Task: estimate the r2SCAN+rVV10 result for C9H12N8 (P-1).
Answer: distance to the next valence band 0.01 eV

Task: estimate the r2SCAN meta-GGA result for PbHgCdF6 (P-31c).
Answer: distance to the next valence band 0.45 eV

Q: What does r2SCAN+rVV10 give for Na2(NH3)3BC3N3 (Cmc21)?
A: The distance to the next valence band is 0.13 eV.

Task: estimate the r2SCAN meta-GGA result for Li2HgCdF6 (Cm).
Answer: distance to the next valence band 0.00 eV

Q: What does r2SCAN+rVV10 give for Rb2PdCl3F (Amm2)?
A: The distance to the next valence band is 0.10 eV.

Q: What does r2SCAN+rVV10 give for C22H26Br2N2O2 (P-1)?
A: The distance to the next valence band is 0.19 eV.

Task: estimate the r2SCAN meta-GGA result for AgCO2N3 (Pbcm).
Answer: distance to the next valence band 0.00 eV

Task: estimate the r2SCAN meta-GGA result for dicalcium magnesium disilicate (P21/c).
Answer: distance to the next valence band 0.00 eV

Task: estimate the r2SCAN+rVV10 result for Cd4Te3Se (Pmm2).
Answer: distance to the next valence band 0.00 eV

Q: What does r2SCAN+rVV10 give for HgGa2I2 (R-3m)?
A: The distance to the next valence band is 1.62 eV.

Q: What does r2SCAN meta-GGA give for tin(IV) oxide (I4/m)?
A: The distance to the next valence band is 0.00 eV.

Task: estimate the r2SCAN meta-GGA result for BaCuScS3 (Cmcm).
Answer: distance to the next valence band 0.10 eV

Q: What does r2SCAN meta-GGA give for LiRhSnO4 (Imma)?
A: The distance to the next valence band is 0.02 eV.

Q: What does r2SCAN meta-GGA give for Hf2FeNiBi2 (I-42d)?
A: The distance to the next valence band is 0.00 eV.

Task: estimate the r2SCAN meta-GGA result for PbGa2Sb2O7 (R32).
Answer: distance to the next valence band 0.88 eV

Task: estimate the r2SCAN+rVV10 result for CdSnSbP (Cc).
Answer: distance to the next valence band 0.11 eV

Q: What does r2SCAN meta-GGA give for KZn4Sb3O12 (R3)?
A: The distance to the next valence band is 0.00 eV.

Task: estimate the r2SCAN+rVV10 result for C5H9NO6S (P-1).
Answer: distance to the next valence band 0.03 eV

Q: What does r2SCAN+rVV10 give for C8H16Au2N8Zn (C2/m)?
A: The distance to the next valence band is 0.32 eV.

Q: What does r2SCAN meta-GGA give for Ca2PtO4 (Pbam)?
A: The distance to the next valence band is 0.36 eV.

Task: estimate the r2SCAN meta-GGA result for LaNb7O19 (P321).
Answer: distance to the next valence band 0.00 eV

Q: What does r2SCAN meta-GGA give for Mg3H5F (P2/m)?
A: The distance to the next valence band is 0.15 eV.

Q: What does r2SCAN meta-GGA give for CaMg2F6 (C2/m)?
A: The distance to the next valence band is 0.00 eV.

Q: What does r2SCAN meta-GGA give for CsPO2Cl2 (Pnma)?
A: The distance to the next valence band is 0.00 eV.

Task: estimate the r2SCAN meta-GGA result for ScPaGe2O8 (I-4m2).
Answer: distance to the next valence band 0.00 eV

Task: estimate the r2SCAN+rVV10 result for Rb3KNa2Br6 (C2/m).
Answer: distance to the next valence band 0.00 eV

Q: What does r2SCAN meta-GGA give for Rb2AgMg2F7 (I4/mmm)?
A: The distance to the next valence band is 0.06 eV.

Task: estimate the r2SCAN meta-GGA result for TaNbPt2Ga2 (Pm).
Answer: distance to the next valence band 0.00 eV

Task: estimate the r2SCAN meta-GGA result for Rb3TcN3 (P21/c).
Answer: distance to the next valence band 0.00 eV

Task: estimate the r2SCAN+rVV10 result for RbCaPSe4 (P21/m).
Answer: distance to the next valence band 0.04 eV

Q: What does r2SCAN+rVV10 give for K2Zn2AsP (P-6m2)?
A: The distance to the next valence band is 0.00 eV.

Task: estimate the r2SCAN+rVV10 result for TeS7Cl2 (Pnma).
Answer: distance to the next valence band 0.00 eV